Calculated properties

According to r2SCAN, the (100) surface plane of Ga₂Te₅ (digallium pentatelluride) (#87) has an ionization potential of 5.67 eV.

According to r2SCAN+U+rVV10, the (10-10) surface of K3Mo2Cl9 (P63/m) has an ionization potential of 6.36 eV.

At the r2SCAN+rVV10 level, the (0001) surface plane of ScInSe₂ (#166) shows an ionization potential of 4.33 eV.

According to r2SCAN+rVV10, the (120) surface plane of ordered Mg₀.₅Zn₀.₅O (#33) has an ionization potential of 5.74 eV.

According to r2SCAN, the (010) surface plane of ScInS₃ (#36) has an ionization potential of 6.75 eV.

At the r2SCAN level, the (100) surface plane of BaHf₄N₆ (#12) shows an ionization potential of 1.29 eV.

At the r2SCAN+U+rVV10 level, the (0001) surface of Mo2O3 (R-3c) shows an ionization potential of 4.71 eV.

At the r2SCAN+U+rVV10 level, the (001) surface plane of NiTeO₃ (nickel tellurite) (#62) shows an ionization potential of 5.94 eV.